Relaxed structures from a DFT study of a Si dangling bond (backed by three Si) near the interface of HfO2 on Si(001)

They can include metastable forms and reference structures, such as a clean host or a free molecule. Learned potentials proposed many of the starting structures, and made any amorphous part.

A reaction's end (FH5Hf39O90Si104), relaxed in r2SCAN:
239
Lattice="10.8885 0 0 0 10.8885 0 -0.3885 -0.5417 31.6355" pbc="T T T"
O 1.331 9.352 0.156
O 1.195 4.152 0.272
Si 7.645 8.383 0.381
Si 0.16 10.48 0.399
Si 5.369 10.715 0.422
Si 2.405 3.072 0.54
Si 10.869 5.19 0.647
Si 7.45 3.181 0.727
Si 5.832 4.974 0.719
Si 2.396 8.221 0.677
Si 1.235 1.315 1.671
Si 9.329 9.478 1.691
Si 6.541 1.34 1.835
Si 9.306 4.026 1.919
Si 3.977 4.107 1.92
Si 6.698 6.796 1.889
Si 3.933 9.503 1.866
Si 1.143 6.75 1.959
Si 8.017 -0.016 3.102
Si 10.728 2.604 3.137
Si 2.555 0.017 3.163
Si 5.284 8.127 3.217
Si 10.632 8.154 3.192
Si 5.222 2.661 3.273
Si 2.589 5.445 3.261
Si 8.054 5.473 3.286
Si 9.357 1.306 4.532
Si 1.193 4.019 4.518
Si 1.159 9.527 4.507
Si 6.668 9.519 4.515
Si 3.877 1.319 4.614
Si 6.63 4.067 4.562
Si 3.913 6.809 4.611
Si 9.385 6.807 4.643
Si 5.293 -0.038 5.905
Si 10.702 -0.034 5.911
Si 2.527 2.699 5.939
Si 8.006 2.692 5.893
Si 5.27 5.42 5.939
Si 10.76 5.403 5.914
Si 2.52 8.173 5.906
Si 7.989 8.172 5.931
Si 1.164 1.336 7.275
Si 6.641 1.336 7.273
Si 3.902 4.06 7.298
Si 9.369 4.057 7.251
Si 1.203 6.779 7.29
Si 6.634 6.801 7.275
Si 3.909 9.507 7.257
Si 9.353 9.508 7.301
Si 2.552 -0.017 8.604
Si 5.277 2.692 8.642
Si 10.712 2.709 8.629
Si 8.014 5.433 8.596
Si 5.253 8.142 8.624
Si 10.711 8.134 8.646
Si 7.99 -0.019 8.657
Si 2.556 5.426 8.668
Si 3.887 1.329 9.991
Si 9.361 1.362 9.994
Si 1.178 4.053 10.015
Si 6.659 4.089 9.958
Si 3.933 6.784 10.018
Si 9.352 6.763 10.005
Si 1.212 9.508 9.969
Si 6.596 9.5 9.998
Si -0.132 0.004 11.313
Si 8.015 2.756 11.33
Si 7.936 8.097 11.334
Si 2.563 8.159 11.346
Si 5.229 -0.025 11.364
Si 2.542 2.686 11.372
Si 5.303 5.405 11.355
Si 10.717 5.414 11.385
Si 6.582 1.437 12.617
Si 9.338 9.515 12.55
Si 3.941 4.037 12.703
Si 1.24 6.776 12.699
Si 1.191 1.336 12.768
Si 9.361 4.066 12.777
Si 6.616 6.739 12.782
Si 3.883 9.495 12.769
Si 7.987 0.056 13.803
Si 10.671 8.163 13.902
Si -0.128 2.73 14.15
Si 5.27 2.706 14.124
Si 2.648 5.416 14.068
Si 5.222 8.099 14.124
Si 2.549 -0.01 14.162
Si 7.981 5.377 14.178
Si 6.681 9.606 15.149
Si 9.24 1.334 15.299
Si 9.448 6.792 15.355
Si 1.092 9.451 15.359
Si 1.322 4.086 15.488
Si 3.962 1.312 15.555
Si 6.591 4.038 15.599
Si 3.931 6.724 15.611
Si 8.114 8.356 16.428
Si 1.944 7.617 16.521
Si 10.328 -0.274 16.553
Si 5.553 -0.002 16.748
Si 0.269 5.828 16.652
Si 7.683 2.311 16.785
Si 2.911 2.961 16.893
Si 5.139 5.211 17.108
O 9.191 9.489 17.192
O 6.636 1.125 17.315
O 6.996 7.66 17.337
O 4.023 4.028 17.555
H 2.181 8.235 17.875
O 10.617 0.419 18.018
H 8.379 2.853 17.977
O 5.011 9.909 17.962
O -0.209 5.292 18.092
O 2.359 2.297 18.28
O 5.731 5.768 18.529
H 1.985 7.259 18.746
Hf 5.99 8.008 19.05
F 1.82 6.512 19.34
Hf 9.26 10.224 19.31
O 7.741 8.989 19.42
Hf 1.02 1.384 19.484
O 1.683 10.264 19.548
O 3.934 7.92 19.564
Hf 3.693 10.001 19.72
O 10.61 2.832 19.813
O 8.113 0.893 19.878
O 4.382 1.05 19.945
O 8.603 6.162 19.869
O 6.012 3.026 20.033
Hf 10.13 4.857 19.953
Hf 3.988 3.126 20.254
O 10.142 8.733 20.306
Hf 6.84 4.955 20.451
O 2.491 4.441 20.551
O 5.509 9.706 20.623
O 8.534 3.785 20.656
O 10.497 0.372 20.791
Hf 6.291 0.839 20.795
O 6.536 7.127 20.75
O 2.111 1.903 21.102
O 4.813 5.055 21.053
Hf 3.296 6.573 21.118
Hf 8.406 7.847 21.181
Hf 9.225 2.01 21.385
O 0.365 5.294 21.538
Hf 0.871 9.578 21.507
O 2.969 10.072 21.649
O 1.536 7.679 21.691
O 7.607 9.929 21.9
O 7.324 1.937 22.184
O 4.105 2.841 22.277
Hf 1.651 3.793 22.311
O 4.406 7.656 22.286
O 9.142 6.344 22.435
O 6.906 4.946 22.493
O -0.223 2.82 22.58
O 5.263 0.439 22.662
Hf 3.219 0.858 22.769
O 10.159 8.734 22.849
Hf 5.682 9.08 22.754
O 3.043 5.426 22.938
Hf 0.162 6.767 23.02
Hf 5.03 4.523 23.234
O 7.414 7.968 23.244
O 1.073 -0.267 23.294
O 9.231 0.766 23.406
O 2.046 2.246 23.7
Hf 8.609 9.76 23.728
Hf 7.841 6.011 24.024
Hf 0.214 1.465 24.108
Hf 6.787 1.492 24.094
O 0.867 5.037 24.069
O 6.048 3.269 24.414
O 1.636 7.719 24.395
O 3.304 -0.263 24.511
O 5.728 6 24.515
O 6.675 10.359 24.48
O 4.962 8.584 24.75
O 9.94 6.658 24.856
Hf 2.626 5.984 24.959
O 3.68 4.226 25.096
O 8.555 4.428 25.216
Hf 1.667 9.57 25.29
O 5.112 1.354 25.57
O 0.254 2.857 25.553
O 8.885 9.619 25.714
O 0.732 0.397 25.819
O 8.005 1.517 25.764
Hf 10.522 4.802 25.779
O 7.653 7.05 25.846
Hf 4.806 10.282 25.889
Hf 5.675 7.257 26.105
Hf 4.372 2.988 26.433
O 3.667 6.821 26.501
O 1.419 5.644 26.557
Hf 9.412 7.772 26.582
Hf 7.791 3.294 26.834
O 0.356 8.702 26.76
O 3.075 9.476 26.797
O 5.93 4.193 26.903
O 6.235 9.197 27.055
Hf 8.016 -0.129 27.308
Hf 0.477 1.827 27.375
O 2.502 2.7 27.36
O 9.768 3.379 27.362
O 9.896 5.991 27.518
O 4.5 0.34 27.93
O 9.822 0.496 27.877
O 7.091 1.706 28.007
Hf 2.328 6.668 28.125
O 6.123 6.737 28.118
O 8.895 8.898 28.226
O 1.44 0.221 28.562
O 7.825 4.328 28.742
O 3.671 5.296 28.697
Hf -0.063 9.721 28.7
O 4.732 2.958 28.777
Hf 3.136 9.931 28.807
Hf 5.858 4.895 28.884
Hf 10.077 4.624 29.025
O 1.656 8.466 29.015
O 0.523 2.979 29.105
O 6.944 -0.433 29.189
Hf 2.498 3.63 29.17
O 1.193 5.373 29.193
Hf 6.385 8.486 29.178
Hf 5.64 1.172 29.276
O 4.405 8.462 29.261
O 7.502 7.358 30.493
O 10.204 10.244 30.522
O 4.439 -0.019 30.649
O 2.779 2.427 30.744
O 5.366 4.872 30.801
H 7.273 2.302 30.883
O 9.763 5.121 30.92
H 2.66 6.998 31.16
O 6.102 9.027 31.581

A reaction's end (FH5Hf39O90Si104), relaxed in r2SCAN:
239
Lattice="10.8885 0 0 0 10.8885 0 -0.3885 -0.5417 31.6355" pbc="T T T"
O 1.327 9.347 0.155
O 1.193 4.146 0.271
Si 7.639 8.377 0.38
Si 0.159 10.478 0.398
Si 5.36 10.705 0.423
Si 2.404 3.068 0.54
Si 10.869 5.186 0.647
Si 7.446 3.175 0.727
Si 5.829 4.97 0.718
Si 2.391 8.216 0.678
Si 1.234 1.31 1.673
Si 9.325 9.474 1.687
Si 6.536 1.334 1.832
Si 9.303 4.022 1.918
Si 3.974 4.103 1.92
Si 6.696 6.791 1.89
Si 3.927 9.497 1.87
Si 1.14 6.745 1.96
Si 8.013 -0.021 3.1
Si 10.725 2.6 3.137
Si 2.551 0.013 3.166
Si 5.281 8.122 3.218
Si 10.627 8.149 3.191
Si 5.218 2.655 3.272
Si 2.586 5.441 3.263
Si 8.052 5.468 3.286
Si 9.353 1.301 4.53
Si 1.19 4.014 4.519
Si 1.155 9.521 4.508
Si 6.664 9.515 4.516
Si 3.874 1.314 4.616
Si 6.627 4.061 4.562
Si 3.911 6.804 4.612
Si 9.382 6.803 4.644
Si 5.29 -0.043 5.906
Si 10.698 -0.039 5.911
Si 2.524 2.694 5.94
Si 8.004 2.687 5.893
Si 5.268 5.415 5.939
Si 10.758 5.398 5.917
Si 2.517 8.169 5.906
Si 7.985 8.168 5.932
Si 1.16 1.331 7.275
Si 6.639 1.331 7.274
Si 3.899 4.055 7.299
Si 9.366 4.051 7.253
Si 1.203 6.775 7.291
Si 6.63 6.795 7.275
Si 3.906 9.502 7.259
Si 9.348 9.505 7.301
Si 2.549 -0.02 8.605
Si 5.275 2.688 8.642
Si 10.707 2.7 8.631
Si 8.011 5.428 8.597
Si 5.248 8.136 8.625
Si 10.709 8.131 8.643
Si 7.987 -0.023 8.661
Si 2.556 5.422 8.67
Si 3.885 1.327 9.993
Si 9.357 1.355 10.002
Si 1.175 4.047 10.012
Si 6.657 4.083 9.96
Si 3.933 6.778 10.024
Si 9.352 6.759 10.001
Si 1.207 9.505 9.969
Si 6.591 9.494 9.998
Si -0.135 -0.004 11.321
Si 8.012 2.755 11.335
Si 7.937 8.092 11.329
Si 2.555 8.154 11.344
Si 5.224 -0.031 11.364
Si 2.541 2.688 11.373
Si 5.307 5.399 11.364
Si 10.715 5.409 11.38
Si 6.576 1.433 12.617
Si 9.333 9.502 12.557
Si 3.935 4.037 12.711
Si 1.233 6.769 12.698
Si 1.189 1.339 12.767
Si 9.359 4.071 12.78
Si 6.632 6.732 12.784
Si 3.87 9.491 12.765
Si 7.986 0.054 13.803
Si 10.654 8.133 13.909
Si -0.128 2.738 14.147
Si 5.26 2.693 14.127
Si 2.641 5.421 14.078
Si 5.22 8.089 14.099
Si 2.533 -0.014 14.162
Si 7.998 5.381 14.204
Si 6.664 9.596 15.124
Si 9.244 1.34 15.29
Si 1.073 9.433 15.34
Si 9.475 6.775 15.42
Si 1.321 4.085 15.498
Si 3.954 1.295 15.562
Si 6.594 4.02 15.593
Si 3.96 6.723 15.603
Si 8.091 8.361 16.413
Si 10.307 -0.274 16.549
Si 2.007 7.65 16.532
Si 5.546 -0.028 16.746
Si 0.366 5.85 16.711
Si 7.675 2.29 16.779
Si 2.91 2.958 16.889
Si 5.154 5.194 17.098
O 9.092 9.567 17.165
O 6.628 1.103 17.309
O 6.97 7.654 17.312
O 4.027 4.023 17.55
H -0.203 7.98 17.862
O 10.611 0.395 18.023
H 8.369 2.833 17.973
F 2.275 8.383 17.96
O 5.01 9.877 17.964
O 0.033 5.361 18.215
O 2.346 2.325 18.286
O 5.752 5.741 18.523
H -0.149 7.932 18.603
Hf 5.993 7.988 19.04
Hf 9.229 10.235 19.322
O 7.74 8.959 19.411
Hf 1 1.399 19.475
O 3.972 7.844 19.636
O 1.662 10.326 19.62
Hf 3.663 9.95 19.698
O 10.568 2.831 19.792
O 8.601 6.149 19.848
O 8.075 0.885 19.875
O 4.314 1.032 19.934
O 5.97 2.996 20.024
Hf 10.125 4.851 19.965
Hf 3.941 3.15 20.224
Hf 6.834 4.945 20.442
O 10.097 8.77 20.392
O 2.486 4.551 20.498
O 5.495 9.715 20.613
O 8.506 3.773 20.651
O 6.528 7.104 20.747
O 10.473 0.389 20.795
Hf 6.234 0.879 20.771
O 2.09 1.976 21.081
O 4.823 5.041 21.061
Hf 3.35 6.602 21.161
Hf 8.37 7.846 21.195
Hf 9.206 2.008 21.388
O 0.344 5.283 21.547
Hf 0.871 9.591 21.511
O 1.528 7.649 21.592
O 2.985 10.042 21.654
O 7.624 9.891 21.898
O 7.306 1.931 22.177
O 4.073 2.859 22.251
Hf 1.658 3.813 22.293
O 9.149 6.366 22.434
O 4.441 7.641 22.362
O 6.914 4.947 22.495
O 5.249 0.457 22.65
O -0.232 2.832 22.569
Hf 3.202 0.861 22.752
Hf 5.691 9.114 22.765
O 3.046 5.414 22.949
O 10.22 8.756 22.931
Hf 0.171 6.775 23.016
Hf 5.036 4.518 23.232
O 1.103 -0.213 23.26
O 7.414 7.965 23.258
O 9.221 0.774 23.413
O 2.044 2.269 23.687
Hf 8.624 9.758 23.734
Hf 7.844 6.01 24.027
Hf 0.214 1.491 24.098
Hf 6.796 1.487 24.093
O 0.87 5.046 24.068
O 6.035 3.257 24.404
O 1.661 7.728 24.361
O 3.309 -0.247 24.507
O 5.736 5.99 24.524
O 6.671 10.356 24.452
O 4.969 8.593 24.766
O 9.946 6.657 24.856
Hf 2.633 5.984 24.962
O 3.684 4.23 25.108
O 8.558 4.423 25.22
Hf 1.668 9.577 25.282
O 5.132 1.349 25.588
O 0.265 2.866 25.554
O 8.864 9.618 25.723
O 0.726 0.4 25.8
O 8.003 1.511 25.773
Hf 10.525 4.808 25.78
O 7.659 7.045 25.851
Hf 4.799 10.283 25.899
Hf 5.681 7.258 26.103
Hf 4.381 2.986 26.436
O 3.671 6.829 26.502
O 1.423 5.657 26.558
Hf 9.416 7.774 26.582
O 0.357 8.71 26.742
Hf 7.801 3.288 26.843
O 3.065 9.488 26.794
O 5.942 4.184 26.905
O 6.238 9.201 27.061
Hf 8.017 -0.133 27.321
Hf 0.483 1.826 27.372
O 2.509 2.693 27.361
O 9.777 3.38 27.363
O 9.902 5.993 27.52
O 4.502 0.333 27.941
O 9.827 0.497 27.876
O 7.1 1.703 28.024
Hf 2.343 6.67 28.13
O 6.126 6.733 28.118
O 8.906 8.898 28.23
O 1.442 0.222 28.558
O 7.834 4.326 28.746
O 3.681 5.289 28.69
Hf -0.062 9.722 28.699
O 4.738 2.953 28.779
Hf 3.132 9.934 28.813
Hf 5.867 4.891 28.885
Hf 10.088 4.625 29.026
O 1.651 8.467 29.01
O 0.53 2.977 29.103
O 6.942 -0.441 29.202
Hf 2.505 3.625 29.17
O 1.204 5.371 29.193
O 4.387 8.443 29.248
Hf 6.37 8.48 29.182
Hf 5.644 1.169 29.286
O 7.494 7.352 30.491
O 10.208 10.249 30.521
O 4.426 -0.035 30.646
O 2.781 2.422 30.745
O 5.366 4.869 30.801
H 7.269 2.298 30.882
O 9.768 5.122 30.919
H 2.657 6.995 31.16
O 6.089 9.014 31.579

A reaction's end (FH5Hf39O90Si104), relaxed in r2SCAN:
239
Lattice="10.8885 0 0 0 10.8885 0 -0.3885 -0.5417 31.6355" pbc="T T T"
O 1.39 9.415 0.122
O 1.25 4.186 0.231
Si 7.695 8.405 0.388
Si 0.168 10.485 0.388
Si 5.497 10.791 0.526
Si 2.401 3.042 0.557
Si -0.002 5.186 0.626
Si 5.888 4.949 0.746
Si 2.442 8.272 0.654
Si 7.521 3.17 0.768
Si 1.231 1.315 1.695
Si 9.379 9.475 1.72
Si 4.013 4.079 1.908
Si 1.184 6.77 1.914
Si 6.741 6.803 1.887
Si 3.988 9.537 1.864
Si 6.652 1.362 1.951
Si 9.361 4.034 1.954
Si 2.592 0.026 3.169
Si 8.104 -0.018 3.169
Si 10.765 2.613 3.178
Si 2.629 5.453 3.231
Si 5.328 8.141 3.216
Si 10.691 8.151 3.201
Si 5.266 2.676 3.311
Si 8.1 5.492 3.298
Si 1.246 4.037 4.525
Si 1.21 9.531 4.521
Si 6.714 9.518 4.535
Si 3.913 1.325 4.63
Si 9.421 1.312 4.587
Si 6.676 4.089 4.583
Si 3.956 6.812 4.599
Si 9.435 6.817 4.657
Si 5.337 -0.032 5.916
Si 10.767 -0.031 5.945
Si 8.048 2.704 5.915
Si 5.314 5.44 5.949
Si 10.808 5.411 5.927
Si 2.571 8.175 5.911
Si 8.039 8.179 5.949
Si 2.574 2.715 5.953
Si 1.22 1.349 7.297
Si 6.683 1.343 7.287
Si 3.952 4.074 7.309
Si 9.417 4.066 7.267
Si 1.253 6.787 7.301
Si 6.681 6.811 7.29
Si 3.96 9.509 7.268
Si 9.4 9.516 7.32
Si 2.609 -0.008 8.616
Si 10.758 2.717 8.648
Si 8.061 5.443 8.609
Si 5.304 8.151 8.641
Si 8.036 -0.009 8.672
Si 5.323 2.704 8.653
Si 2.607 5.436 8.681
Si 10.762 8.142 8.659
Si 3.936 1.342 10.004
Si 9.406 1.369 10.011
Si 1.23 4.062 10.028
Si 6.706 4.099 9.969
Si 3.982 6.794 10.034
Si 9.403 6.77 10.016
Si 1.264 9.52 9.978
Si 6.644 9.51 10.015
Si -0.075 0.014 11.325
Si 8.059 2.768 11.341
Si 7.994 8.108 11.345
Si 5.273 -0.013 11.374
Si 2.588 2.693 11.39
Si -0.115 5.426 11.396
Si 5.349 5.41 11.37
Si 2.611 8.173 11.359
Si 6.62 1.45 12.625
Si 9.407 9.517 12.562
Si 3.98 4.047 12.722
Si 1.29 6.791 12.716
Si 1.24 1.342 12.792
Si 9.421 4.071 12.779
Si 6.673 6.747 12.784
Si 3.919 9.519 12.781
Si 8.053 0.076 13.782
Si -0.158 8.17 13.938
Si 5.297 2.702 14.139
Si 2.689 5.432 14.089
Si 5.273 8.119 14.103
Si 2.577 -0.008 14.205
Si -0.079 2.741 14.171
Si 8.054 5.387 14.171
Si 6.75 9.619 15.104
Si 9.283 1.337 15.307
Si 9.517 6.783 15.382
Si 1.128 9.447 15.428
Si 1.349 4.112 15.522
Si 3.98 1.32 15.599
Si 6.665 4.038 15.56
Si 3.981 6.771 15.593
Si 8.164 8.359 16.398
Si 10.314 -0.279 16.599
Si 2.027 7.629 16.618
Si 5.617 -0.005 16.697
Si 0.369 5.895 16.709
Si 7.719 2.31 16.78
Si 2.965 3.031 16.914
Si 5.232 5.252 17.011
O 9.19 9.476 17.234
O 6.677 1.121 17.312
O 7.028 7.646 17.274
O 4.12 4.095 17.448
O 5.11 9.839 17.87
H 1.775 10.096 17.946
H 8.406 2.847 17.98
H 2.227 8.039 18.026
O 10.575 0.415 18.071
O -0.018 5.499 18.232
O 2.282 -0.098 18.387
O 2.458 2.609 18.415
O 5.8 5.754 18.467
Hf 5.98 7.988 18.94
Hf 1.067 1.442 19.388
Hf 9.338 10.104 19.434
O 3.904 7.902 19.53
O 7.855 8.782 19.452
F 0.289 9.035 19.538
Hf 3.803 10.014 19.616
O 10.617 2.839 19.651
Hf 10.17 4.809 19.95
O 8.584 6.073 19.907
O 8.159 0.73 19.973
O 4.345 1.068 20.024
O 5.96 3.001 19.972
Hf 3.91 3.201 20.195
Hf 6.785 4.85 20.374
O 5.627 9.742 20.445
O 2.467 4.651 20.513
O 8.535 3.718 20.593
O 6.331 7.008 20.637
O -0.178 0.39 20.703
Hf 6.267 0.845 20.848
O 2.082 2.081 21.024
O 4.807 5.032 21.051
Hf 3.365 6.661 21.152
Hf 8.141 7.598 21.157
O 2.561 10.25 21.178
Hf 9.243 1.981 21.364
O 9.474 9.167 21.379
O 0.29 5.278 21.58
O 1.477 7.637 21.643
Hf 0.675 9.516 21.682
O 7.338 2.027 22.179
O 4.034 2.888 22.237
Hf 1.685 3.865 22.295
O 4.308 7.915 22.275
O 7.227 10.376 22.347
O 6.93 5.008 22.44
O -0.208 2.849 22.508
O 9.185 6.526 22.535
O 5.076 0.48 22.644
Hf 3.068 0.885 22.623
O 3.099 5.464 22.964
Hf 0.237 6.717 23.125
O 7.312 8.038 23.145
Hf 5.544 9.221 23.068
O 1.192 -0.083 23.189
O 9.4 0.679 23.228
Hf 5.058 4.471 23.243
O -0.218 8.837 23.516
Hf 8.732 9.704 23.532
O 2.054 2.29 23.667
Hf 6.656 1.4 24.013
Hf 7.801 6.012 24.036
Hf 0.218 1.535 24.077
O 0.89 4.985 24.087
O 3.309 10.397 24.302
O 6.145 3.24 24.398
O 1.787 7.575 24.413
O 5.686 5.975 24.503
O 6.41 10.403 24.795
O 9.932 6.582 24.89
O 4.889 8.472 24.876
Hf 2.664 5.869 25.035
O 3.69 4.117 25.082
O 8.505 4.422 25.142
Hf 1.482 9.495 25.092
O 4.826 1.382 25.486
O 8.741 9.532 25.536
O 8.011 1.494 25.562
O 0.237 2.858 25.56
O 0.68 0.383 25.737
Hf 10.451 4.761 25.807
O 7.581 7.012 25.832
Hf 4.631 10.285 25.911
Hf 5.614 7.177 26.206
Hf 4.226 2.917 26.535
Hf 9.352 7.741 26.534
O 1.357 5.564 26.574
O 3.63 6.694 26.625
Hf 7.628 3.242 26.663
O 0.226 8.72 26.653
O 2.878 9.406 26.692
O 5.799 4.207 26.874
Hf 7.829 -0.199 27.07
O 6.097 9.123 27.105
Hf 0.314 1.761 27.345
O 9.602 3.314 27.282
O 2.351 2.664 27.413
O 9.796 5.94 27.51
O 6.84 1.62 27.698
O 9.647 0.424 27.755
O 4.303 0.308 27.912
O 8.763 8.854 28.134
Hf 2.176 6.539 28.172
O 6.015 6.72 28.229
O 1.264 0.173 28.515
Hf 2.911 9.825 28.632
O 7.703 4.225 28.694
Hf -0.265 9.698 28.659
O 4.655 2.916 28.774
O 3.518 5.208 28.834
Hf 5.747 4.83 28.888
O 1.474 8.371 28.931
Hf 9.857 4.53 29.003
O 6.909 -0.409 29.089
O 0.311 2.892 29.093
Hf 5.542 1.109 29.215
Hf 2.291 3.552 29.231
O 1.015 5.275 29.2
Hf 6.316 8.524 29.22
O 4.332 8.638 29.367
O 7.536 7.419 30.489
O 10.136 10.2 30.518
O 2.68 2.298 30.726
O 4.67 0.203 30.832
O 5.415 4.824 30.823
H 7.341 2.265 30.936
O 9.688 5.034 30.92
H 2.687 7.05 31.123
O 6.167 9.068 31.622

A reaction's end (FH5Hf39O90Si104), relaxed in r2SCAN:
239
Lattice="10.8885 0 0 0 10.8885 0 -0.3885 -0.5417 31.6355" pbc="T T T"
O 1.323 9.334 0.157
O 1.187 4.134 0.272
Si 7.634 8.368 0.377
Si 0.155 10.465 0.399
Si 5.357 10.7 0.424
Si 2.401 3.058 0.536
Si 10.864 5.175 0.648
Si 7.442 3.164 0.727
Si 5.824 4.959 0.718
Si 2.388 8.204 0.679
Si 1.232 1.298 1.672
Si 9.321 9.461 1.688
Si 6.534 1.323 1.837
Si 9.299 4.009 1.919
Si 3.971 4.089 1.921
Si 6.691 6.78 1.889
Si 3.925 9.485 1.87
Si 1.137 6.732 1.962
Si 8.01 -0.035 3.103
Si 10.722 2.586 3.138
Si 2.547 -0.001 3.167
Si 5.277 8.108 3.22
Si 10.624 8.135 3.193
Si 5.214 2.642 3.275
Si 2.583 5.426 3.265
Si 8.047 5.455 3.287
Si 9.351 1.286 4.534
Si 1.187 3.998 4.522
Si 1.152 9.506 4.51
Si 6.662 9.499 4.519
Si 3.871 1.299 4.618
Si 6.624 4.047 4.565
Si 3.908 6.789 4.615
Si 9.379 6.787 4.645
Si 5.287 -0.059 5.909
Si 10.696 -0.055 5.915
Si 2.521 2.677 5.943
Si 8 2.672 5.896
Si 5.264 5.399 5.943
Si 10.753 5.381 5.918
Si 2.513 8.153 5.911
Si 7.983 8.151 5.935
Si 1.159 1.313 7.279
Si 6.636 1.314 7.278
Si 3.896 4.037 7.303
Si 9.362 4.034 7.258
Si 1.197 6.756 7.295
Si 6.628 6.778 7.28
Si 3.904 9.486 7.263
Si 9.347 9.486 7.305
Si 2.547 -0.037 8.612
Si 5.271 2.67 8.648
Si 10.706 2.682 8.635
Si 8.007 5.41 8.604
Si 5.246 8.118 8.63
Si 7.985 -0.043 8.662
Si 2.55 5.403 8.673
Si 10.705 8.109 8.651
Si 3.883 1.309 10.002
Si 9.357 1.333 10.002
Si 1.173 4.026 10.019
Si 6.652 4.065 9.968
Si 9.346 6.738 10.013
Si 3.927 6.759 10.025
Si 1.209 9.481 9.974
Si 6.591 9.475 10.003
Si -0.134 -0.028 11.32
Si 8.011 2.73 11.335
Si 7.928 8.072 11.342
Si 5.224 -0.052 11.37
Si 2.539 2.669 11.385
Si 5.295 5.381 11.368
Si 10.713 5.386 11.389
Si 2.559 8.133 11.355
Si 6.576 1.411 12.621
Si 9.335 9.482 12.559
Si 3.927 4.027 12.728
Si 1.232 6.748 12.705
Si 1.193 1.304 12.771
Si 9.357 4.038 12.783
Si 6.608 6.715 12.794
Si 3.88 9.468 12.778
Si 7.986 0.031 13.804
Si 10.657 8.114 13.914
Si -0.13 2.694 14.146
Si 5.266 2.681 14.129
Si 2.631 5.41 14.104
Si 5.212 8.071 14.143
Si 2.545 -0.042 14.172
Si 7.976 5.35 14.184
Si 6.696 9.568 15.146
Si 9.247 1.298 15.299
Si 9.45 6.735 15.384
Si 1.089 9.393 15.355
Si 1.308 4.042 15.497
Si 3.977 1.28 15.564
Si 6.591 4.01 15.6
Si 3.921 6.72 15.662
Si 8.122 8.317 16.434
Si 1.903 7.566 16.589
Si 10.328 10.571 16.554
Si 0.295 5.79 16.678
Si 5.595 -0.04 16.757
Si 7.699 2.291 16.778
Si 2.91 2.939 16.895
Si 5.145 5.184 17.111
O 9.183 9.461 17.199
H 2.934 -0.207 17.302
O 6.659 1.104 17.318
O 6.994 7.62 17.33
O 4.026 4.004 17.562
H 2.327 10.392 17.633
O 10.623 0.385 18.017
H 8.4 2.841 17.964
O 5.082 9.867 17.984
F 1.888 8.086 18.125
O -0.04 5.393 18.206
O 2.328 2.328 18.293
O 5.736 5.737 18.534
Hf 5.987 8 19.033
Hf 9.232 10.23 19.32
O 7.723 8.98 19.413
Hf 0.982 1.406 19.489
O 3.945 7.88 19.593
Hf 3.664 9.981 19.712
O 1.639 10.32 19.662
O 10.558 2.842 19.791
O 8.573 6.156 19.85
O 8.071 0.894 19.877
O 4.314 1.051 19.918
O 5.962 3.009 20.029
Hf 10.103 4.865 19.969
Hf 3.931 3.165 20.217
O 10.107 8.749 20.333
Hf 6.82 4.958 20.446
O 2.473 4.56 20.488
O 5.48 9.732 20.627
O 8.493 3.782 20.653
O 10.455 0.39 20.798
Hf 6.234 0.894 20.77
O 6.514 7.127 20.752
O 2.082 1.98 21.081
O 4.807 5.056 21.056
Hf 3.334 6.617 21.138
Hf 8.373 7.855 21.186
Hf 9.193 2.014 21.388
O 0.336 5.286 21.545
Hf 0.859 9.58 21.503
O 1.521 7.648 21.598
O 2.985 10.053 21.662
O 7.614 9.901 21.895
O 7.296 1.944 22.181
O 4.051 2.877 22.246
Hf 1.651 3.819 22.291
O 4.423 7.653 22.34
O 9.132 6.357 22.425
O 6.895 4.95 22.497
O -0.238 2.834 22.564
O 5.24 0.477 22.652
Hf 3.195 0.869 22.757
Hf 5.683 9.117 22.757
O 3.029 5.433 22.938
O 10.178 8.745 22.884
Hf 0.154 6.772 23.01
Hf 5.014 4.531 23.227
O 1.08 -0.227 23.266
O 7.404 7.97 23.255
O 9.208 0.78 23.411
O 2.032 2.271 23.687
Hf 8.609 9.764 23.728
Hf 7.829 6.015 24.023
Hf 0.202 1.49 24.094
Hf 6.78 1.494 24.094
O 0.858 5.049 24.065
O 5.997 3.257 24.404
O 1.636 7.737 24.357
O 6.661 10.361 24.446
O 3.296 -0.237 24.51
O 5.721 5.998 24.52
O 9.93 6.661 24.849
O 4.954 8.597 24.76
Hf 2.616 5.997 24.954
O 3.663 4.243 25.098
O 8.543 4.425 25.218
Hf 1.656 9.583 25.279
O 0.248 2.867 25.549
O 5.124 1.349 25.597
O 8.856 9.622 25.717
O 0.715 0.405 25.801
O 7.989 1.516 25.773
Hf 10.512 4.81 25.775
O 7.646 7.049 25.849
Hf 4.787 10.284 25.9
Hf 5.668 7.263 26.101
Hf 4.374 2.998 26.419
O 3.658 6.834 26.497
O 1.409 5.663 26.553
Hf 9.403 7.777 26.579
O 0.345 8.713 26.741
Hf 7.792 3.291 26.847
O 3.054 9.489 26.794
O 5.934 4.19 26.902
O 6.227 9.204 27.057
Hf 8.007 -0.129 27.319
Hf 0.474 1.83 27.368
O 2.501 2.698 27.352
O 9.768 3.384 27.363
O 9.89 5.996 27.518
O 4.493 0.33 27.944
O 9.817 0.5 27.875
O 7.093 1.706 28.027
Hf 2.33 6.671 28.125
O 6.113 6.736 28.115
O 8.893 8.9 28.226
O 1.432 0.224 28.556
O 7.823 4.329 28.747
O 3.671 5.292 28.686
Hf -0.071 9.723 28.695
O 4.728 2.955 28.771
Hf 3.123 9.933 28.812
Hf 5.855 4.893 28.883
Hf 10.082 4.628 29.025
O 1.641 8.466 29.008
O 0.525 2.979 29.1
O 6.933 -0.44 29.198
Hf 2.5 3.624 29.163
O 1.195 5.371 29.189
Hf 6.364 8.481 29.18
Hf 5.633 1.17 29.284
O 4.381 8.447 29.25
O 7.485 7.346 30.487
O 10.204 10.238 30.522
O 4.424 -0.034 30.652
O 2.776 2.419 30.739
O 5.355 4.859 30.801
H 7.265 2.285 30.883
O 9.763 5.113 30.921
H 2.651 6.983 31.159
O 6.086 9.009 31.579
